First-principles data

K2PdBr4Cl2 [C2/m, No. 12] by r²SCAN+rVV10 => gap slope with pressure -43.1 meV/GPa, calculated gap slope with log volume 0.85 eV, calculated least direct gap slope with log volume 1.10 eV, hydrostatic bulk modulus 19.8 GPa
Y2ScGe2 [P4/mbm, No. 127] by r2SCAN => unscreened plasma energy of free electrons 2.53 eV, least unscreened plasma energy over polarisations 1.74 eV, lowest plasmon 15.17 eV, sunlight absorbed by an opaque piece 53 %, daylight through a 10 nm film 28 %, width of hyperbolic range 0.00 eV
EuSi2 [I41/amd, No. 141] by r2SCAN => elastic constant (C11) 100 GPa, elastic constant (C12) 30.3 GPa, elastic constant (C13) 43.2 GPa, elastic constant (C33) 194 GPa, elastic constant (C44) 53.8 GPa, elastic constant (C66) 53.8 GPa
Y4PtTeS2 [P2/m, No. 10] by r2SCAN => electrons per atom (filled shells, Te 5p) 4.5, band centre from the Fermi level (filled shells, Te 5p) -4.17 eV, electrons per atom (filled shells, S 3p) 4.7, band centre from the Fermi level (filled shells, S 3p) -5.04 eV
K2SrP2O6 [C2/m, No. 12] by HSE06 => calculated band gap 6.32 eV
Na3Y3HfS8 [R-3m, No. 166] by r2SCAN => elastic constant (C11) 114 GPa, elastic constant (C12) 28.0 GPa, elastic constant (C13) 20.2 GPa, elastic constant (C33) 56.6 GPa, elastic constant (C44) 22.0 GPa, elastic constant (C14) -4.1 GPa
KCu3Te2 [C2/m, No. 12] by r2SCAN => distance to the next valence band 0.08 eV
Sr3Ni2Zn4 [C2/m, No. 12] by r2SCAN => interband ε2 (0.5 eV) 81, interband ε2 (0.75 eV) 46, interband ε2 (1 eV) 30, interband ε2 (1.25 eV) 22, interband ε2 (1.5 eV) 17, interband ε2 (2 eV) 13